Simulation summary

Compound	Symmetry	System	Method	Result
Cu3Si2	R-3m	(10-11) surface, 4.6 Å film	PBEsol	specific surface energy 1.3 J m⁻²
ruthenium cobalt aluminum carbide (RuCo2AlC)	P4/mmm	-	PET-OMat-S (machine-learned potential)	elastic modulus C44 110.6 GPa; ν (Hill average) 0.264